{"formula": "the (112)[1-10] symmetric tilt grain boundary in C11b MoSi2", "case": "pulled along its normal at 0 K with the lateral lattice held, 42-site bicrystal 4.5 Å across at its narrowest with boundaries 14 Å apart, 450 eV cutoff, strain counted from the clean bicrystal's length, tension positive", "xc": "RPBE", "normal traction at 0% strain [GPa]": 0.1, "normal traction at 3% strain [GPa]": 9.9, "normal traction at 6% strain [GPa]": 17.1, "normal traction at 9% strain [GPa]": 21.4, "normal traction at 10.5% strain [GPa]": 22.5, "normal traction at 11.25% strain [GPa]": 22.8}
{"formula": "Si in place of Cu at a Σ5 symmetric tilt grain boundary in FCC Cu (boundary plane (210), tilt axis [001])", "case": "0 K tensile test normal to the GB at fixed cross section, one Si solute per 0.14 nm² of GB, bicrystal model with 30 sites, 3.6 Å smallest width and 12 Å GB spacing, elongation relative to the clean bicrystal, tension positive", "xc": "DFT-PBEsol", "normal traction at 0% strain [GPa]": -0.8, "normal traction at 3% strain [GPa]": 5.4, "normal traction at 6% strain [GPa]": 10.5, "normal traction at 9% strain [GPa]": 14.6, "normal traction at 12% strain [GPa]": 17.3, "normal traction at 15% strain [GPa]": 18.8}
{"formula": "fcc Al Σ9 (221)[11̄0] symmetric tilt GB", "case": "extension normal to the interface at 0 K, in-plane cell vectors frozen, 80-site bicrystal, minimum width 5.6 Å, interfaces 14 Å apart, 450 eV kinetic energy cutoff, strain relative to the solute-free bicrystal length, tensile stress positive", "xc": "DFT-PBEsol", "normal traction at 18% strain [GPa]": 8.8}